We ran r²SCAN on Ga1 Ge1 Rh1 [P21/m] and found that its ρ_calc is 8.08 g/cm³, its energy relative to competing phases is 147 meV/atom and its density of states at the Fermi level is 0.32 per eV per atom. When Ta3O2 [Aem2] is calculated with r²SCAN, the ρ_calc is 13.44 g/cm³, the energy relative to competing phases is 84 meV/atom, the cohesive energy is 7.53 eV per atom and the density of states at the Fermi level is 0.05 per eV per atom. We ran r²SCAN on Ag1 Ca2 Pd2 [Immm] and found that its ρ_calc is 6.11 g/cm³, its energy relative to competing phases is -36 meV/atom, its cohesive energy is 3.66 eV per atom and its density of states at the Fermi level is 0.30 per eV per atom. When S2 Se1 Tl1 [P1] is calculated with vdW-DF3-opt2, the ρ_calc is 5.18 g/cm³ and the energy relative to competing phases is 61 meV/atom. We ran r²SCAN on Be1 Cu2 Si1 Te4 [I-4] and found that its ρ_calc is 5.59 g/cm³, its energy relative to competing phases is 8 meV/atom and its cohesive energy is 3.37 eV per atom. We ran r2SCAN+rVV10 on MnGe2Te4 [R-3m] and found that its ρ_calc is 6.23 g/cm³, its energy relative to competing phases is 6 meV/atom, its cohesive energy is 3.29 eV per atom and its density of states at the Fermi level is 0.32 per eV per atom. We ran r²SCAN on As1 Ca1 Pt3 [P4/nmm] and found that its ρ_calc is 12.57 g/cm³, its energy relative to competing phases is 18 meV/atom, its cohesive energy is 5.20 eV per atom and its density of states at the Fermi level is 0.56 per eV per atom. We ran rev-vdW-DF2 on Ga2 S1 Si1 [I-42d] and found that its ρ_calc is 3.77 g/cm³ and its energy relative to competing phases is 58 meV/atom. When CdZnGa4S8 [P-4] is calculated with r2SCAN+rVV10, the ρ_calc is 3.94 g/cm³, the energy relative to competing phases is 6 meV/atom and the cohesive energy is 3.68 eV per atom. When Ba3 P4 [Fdd2] is calculated with r2SCAN+rVV10, the ρ_calc is 4.26 g/cm³, the energy relative to competing phases is -36 meV/atom and the cohesive energy is 4.17 eV per atom. We ran r2SCAN+rVV10 on Na2 Se3 Sn2 [P21/c] and found that its ρ_calc is 4.58 g/cm³, its energy relative to competing phases is 60 meV/atom and its cohesive energy is 3.25 eV per atom. When Heusler Rh2CuSn [Fm-3m] is calculated with r2SCAN+rVV10, the ρ_calc is 11.16 g/cm³, the energy relative to competing phases is -87 meV/atom, the cohesive energy is 5.16 eV per atom and the density of states at the Fermi level is 0.39 per eV per atom.